## Ca4Pd (I41/amd, tetragonal)
r2SCAN meta-GGA results
field gradient Vzz (Ca): -1.96 ×10²¹ V/m²
field gradient's asymmetry (Ca): 0.49
quadrupole coupling size (Ca): 1.93 MHz
highest NQR line (Ca): 0.403 MHz
field gradient Vzz (Pd): -7.28 ×10²¹ V/m²
field gradient's asymmetry (Pd): 0.00

## Sr2Pt3InGa4 (P-4m2)
r2SCAN meta-GGA results
interband ε2 (0.5 eV): 58
interband ε2 (0.75 eV): 41
interband ε2 (1 eV): 30
interband ε2 (1.25 eV): 27
interband ε2 (1.5 eV): 20
interband ε2 (2 eV): 14

## Sc2V4Ga3C3 (C2/c, monoclinic)
r2SCAN meta-GGA results
energy of formation: -0.69 eV/atom

## LiTlPbCl4 (P21/m)
r2SCAN+rVV10 shifted to the HSE06 gap results
onset of direct absorption at 1 per μm: 4.62 eV
calculated onset above band gap: 0.13 eV
onset of direct absorption at 10 per μm: 4.90 eV
direct absorption at 589 nm: 0.00 per μm
efficiency of an ideal solar cell 0.5 μm thick by direct absorption: 0.0 %

## MnFe5Al6 (Cmmm, orthorhombic)
r2SCAN meta-GGA results
site moments (Mn): 3.03 μB

## HfTi4N (C2/c)
r2SCAN meta-GGA results
bulk modulus: 141 GPa

## NdFe12B6 (R-3m, rhombohedral)
r2SCAN meta-GGA results
states at the Fermi level: 0.58 per eV per atom

## KPbPS4 (P21/m, monoclinic)
r2SCAN+rVV10 results
energy above hull: 0.0 meV/atom
cohesive energy: 3.66 eV/atom
density: 3.81 g/cm³
formation energy with spin-orbit coupling: -0.785 eV/atom
experiment: KPbPS4 (orthorhombic): density 3.665 g/cm³ (single crystal, calculated from lattice parameters, X-ray)

## Sc2AlB6 (Pbam, orthorhombic)
r2SCAN meta-GGA results
electrons per atom (filled shells, Sc 3d): 1.9
band centre from the Fermi level (filled shells, Sc 3d): -3.29 eV
electrons per atom (filled shells, Al 3p): 1.6
band centre from the Fermi level (filled shells, Al 3p): -6.87 eV
electrons per atom (filled shells, B 2p): 2.6
band centre from the Fermi level (filled shells, B 2p): -4.67 eV

## As2SO6 (P21212, orthorhombic)
r2SCAN+rVV10 results
mean Bader charge (As): 1.91 e
mean Bader charge (S): 4.04 e
mean Bader charge (O): -1.31 e

## Mg7Zn2In2 (C2/m)
r2SCAN meta-GGA results
absorption of a small sphere in water (400 to 700 nm): 5.6 μm²/μm³
absorption of a small sphere in water (700 to 1350 nm): 1.5 μm²/μm³

## K5CaTaP4 (Cc, monoclinic)
r2SCAN+rVV10 results
mean Bader basin volume (K): 22.7 Å³
mean Bader basin volume (Ca): 16.1 Å³
mean Bader basin volume (Ta): 16.5 Å³
mean Bader basin volume (P): 42.7 Å³